Compound, Symmetry, Method, Result
C5H9CdClN2S3, No. 2, r²SCAN+rVV10 shifted to the HSE06 gap, index of refraction at 46° to the a-axis for a wavelength of 589 nm 1.72; principal refractive index at 589 nm (axis inclined 49° to c) 1.77; real part of the refractive index at 589 nm with the electric field 35° off the b axis 2.03
Mg2CdS3, No. 43, r²SCAN shifted to the HSE06 gap, refractive index n along [100] at λ = 589 nm 2.15; real part of the refractive index for E ∥ b at 589 nm 2.15; RI at 589 nm (along c) 2.14
KOsTeO6, No. 149, r²SCAN shifted to the HSE06 gap, ordinary index n_o at 589 nm (E ⊥ c) 2.53; RI at 589 nm (along c) 1.86
CeB2O4Cl, No. 2, r²SCAN+U shifted to the HSE06 gap, principal refractive index at 589 nm (axis inclined 11° to c) 1.71; real part of the refractive index at 589 nm with the electric field 45° off the b axis 1.74; index of refraction at 27° to the a-axis for a wavelength of 589 nm 1.75
K3CuH4, No. 59, r²SCAN shifted to the HSE06 gap, refractive index n along [100] at λ = 589 nm 1.92; real part of the refractive index for E ∥ b at 589 nm 1.87; RI at 589 nm (along c) 1.92
C18H22N8O2S2, No. 2, r²SCAN+rVV10 shifted to the HSE06 gap, refractive index at 589 nm nearly normal to the bc plane 1.56; real part of the refractive index at 589 nm with the electric field 11° off the b axis 1.94; principal refractive index at 589 nm (axis inclined 28° to c) 2.04
Ba3PbBr4F4, No. 99, r²SCAN shifted to the HSE06 gap+SOC, ordinary index n_o at 589 nm (E ⊥ c) 1.96; RI at 589 nm (along c) 1.92
C8H8N2O2S4Zn, No. 2, r²SCAN+rVV10 shifted to the HSE06 gap, index of refraction at 32° to the a-axis for a wavelength of 589 nm 1.89; real part of the refractive index at 589 nm with the electric field 14° off the b axis 1.90; principal refractive index at 589 nm (axis inclined 39° to c) 2.15